Computed values

## americium molybdenum oxide (AmMoO₅) (P2₁/c)
r2SCAN meta-GGA results
mean Bader charge (Am): 2.44 e
mean Bader charge (Mo): 2.78 e
mean Bader charge (O): -1.04 e

## barium copper gold arsenide (Ba₂CuAu₃As₄) (P4̄m2)
r2SCAN meta-GGA results
quadrupole coupling size (Cu): 4.42 MHz
highest NQR line (Cu): 2.21 MHz

## Cu₂GeSiTe₄ (Fmm2)
r2SCAN+rVV10 results
formation energy: 0.0 eV per atom

## ScNi₄Sn intermetallic (F4̄3m)
r2SCAN meta-GGA results
electrons per atom (filled shells, Sc 3d): 2.0
band centre from the Fermi level (filled shells, Sc 3d): -2.65 eV
electrons per atom (filled shells, Ni 3d): 8.9
band centre from the Fermi level (filled shells, Ni 3d): -2.01 eV
electrons per atom (filled shells, Sn 5s): 1.4
band centre from the Fermi level (filled shells, Sn 5s): -8.64 eV

## Sc2S (P63/mmc)
HSE06 hybrid DFT results
sizes of the largest moments within atomic spheres (Sc): 0.33 μB

## EuPtGe3 (I4mm)
r2SCAN meta-GGA results
interband ε2 (3 eV): 19
interband ε2 (5 eV): 8.0

## MgMnP2O7 (P-1)
r2SCAN+U results
elastic constant (C11): 171 GPa
elastic constant (C12): 108 GPa
elastic constant (C13): 87.8 GPa
elastic constant (C22): 241 GPa
elastic constant (C23): 60.2 GPa
elastic constant (C33): 187 GPa

## nickel iridium germanide (NiIr₂Ge₄) (C2/m)
r2SCAN meta-GGA results
states at the Fermi level per eV per atom of its element (Ni 3d): 0.29
states at the Fermi level per eV per atom of its element (Ir 5d): 0.34
states at the Fermi level per eV per atom of its element (Ge 4s): 0.032
states at the Fermi level per eV per atom of its element (Ge 4p): 0.25

## Ni4As3Se5 (R3)
r2SCAN meta-GGA results
electrons per atom (filled shells, Ni 3d): 8.7
band centre from the Fermi level (filled shells, Ni 3d): -2.54 eV
electrons per atom (filled shells, As 4s): 1.8
band centre from the Fermi level (filled shells, As 4s): -11.07 eV
electrons per atom (filled shells, As 4p): 3.4
band centre from the Fermi level (filled shells, As 4p): -3.89 eV

## Mn2IrGe (P4/mmm)
r2SCAN meta-GGA results
calculated band gap with spin-orbit coupling: 0.00 eV

## calcium magnesium fluoride (CaMgF₄) (C2/c)
r2SCAN meta-GGA results
formation energy: -4.0 eV per atom

## strontium plutonium iridium oxide (SrPuIrO₆) (P3̄1c)
r2SCAN meta-GGA results
volume: 15 Å³ per atom